DFT results

Within DFT (LDA), NaAlI4 [I-4, tetragonal] (on the lattice of CuAlI4) is found to have a lowest zone-center optical phonon frequency (negative if imaginary) of 34.83 1/cm. Zr3TiV2C6 [P3m1] (on the lattice of Ta3TiV2C6) was studied in DFT (LDA), where its mean density of states in a window of roughly ±0.4 eV centred on EF equals 0.337 states/eV per atom. Y2Cl2I3Br [P1] was studied in HSE06+D3, where its volume equals 40.6 Å³/atom. BaTeWO6 [P3, trigonal] was studied in DFT (LDA), where its theoretical direct band gap equals 3.040 eV. β1-Cu3Al was studied in EAM (force field) (remark: without LO-TO splitting), where its maximum zone-center phonon frequency (no LO-TO splitting) equals 391 1/cm. CaIrSn [P4/nmm, tetragonal] (-1.5% biaxial strain in the (001) plane) was studied in DFT-HSE06, where its theoretical bandgap equals 0.00 eV. Within DFT-PBEsol, Cd7Se2Te5 [C2/m, monoclinic] is found to have a mean density of states in a window of roughly ±0.4 eV centred on EF of 0.319 states/eV per atom, a GH of 24.75 GPa, a Hill Young's modulus EH of 64.88 GPa, a polycrystalline Poisson's ratio ν (Hill average) of 0.311, a polycrystalline longitudinal elastic wave velocity vl of 3.510 km s⁻¹ and a polycrystalline shear wave velocity of 1.840 km s⁻¹. Within MACE-MPA-0 (machine-learned potential), K2NaLiZn2O4 [Cm, monoclinic] is found to have an E_form of -1.51 eV per atom. Within DFT-PBEsol, CaAgInSe3 [Cm, monoclinic] is found to have an E_form of -0.80 eV per atom. Within DFT-HSE06, Ni4AlGe3 [Im-3m] is found to have a mean density of states in a window of roughly ±0.4 eV centred on EF of 0.252 states/eV per atom, a highest Gamma-point phonon wavenumber of the calculated cell of 288.0 1/cm and a ΔH_mix relative to NiAl (Pm-3m) and NiGe (Pm-3m) of -19.76 meV/atom. BaSe2Te [Cc] was studied in PET-MAD-S 1.6+D3(BJ) (machine-learned potential) (remark: doubtful: it relaxed to a cell whose proportions differ from the given one's by over 8%), where its volume equals 36.5 Å³/atom. Within DFT-PBEsol, SrGa3Al4 [P4/mmm, tetragonal] is found to have a lowest zone-center optical phonon frequency (negative if imaginary) of 59.89 1/cm, an ab-plane electron-phonon resistivity at room temperature of 13.40 micro-ohm cm, a c-axis electron-phonon resistivity at room temperature of 62.34 micro-ohm cm, an electron-phonon coupling strength λ of 0.342 and an electron mean free path at room temperature of 11.92 nm.